Formula; Space group; System; Method; Remark; ⁷³Ge quadrupolar coupling constant [MHz]; Atomic spin population (Voronoi partitioning) [electrons]
α-quartz GeO₂; No. 152; Y incorporated on the Ge sublattice complexed with Y incorporated on the Ge sublattice (Y_Ge–Y_Ge), charge -1, spin 1/2, about C1 symmetry, nucleus: Ge with 4 O at 1.73 to 1.77 Å, 2.81 Å from the atom with the most spin; PBEsol on HSE06 geometries; this charge is never the stable one; -24.0; -0.002